Computed values

formula	symmetry	system	method	result
AgHg2SbF6	R-3	-	r2SCAN+rVV10	crystallographic density Dx 7.97 g/cm^3; E_hull (compound itself excluded from the hull) 21 meV per atom; E_coh 3.09 eV/atom; DOS at the Fermi level 0.08 per eV per atom
Co2ZnSi	Fm-3m	-	DFT (r2SCAN)	crystallographic density Dx 8.11 g/cm^3; E_coh 4.14 eV/atom; DOS at the Fermi level 0.299 per eV per atom
MgIr4Al3	P4/mmm	NM calculation	DFT (r2SCAN)	crystallographic density Dx 13.22 g/cm^3; DOS at the Fermi level 0.137 per eV per atom
SrZnH4	I41/a	-	DFT (r2SCAN)	crystallographic density Dx 3.50 g/cm^3; E_hull (compound itself excluded from the hull) 40 meV per atom; E_coh 2.48 eV/atom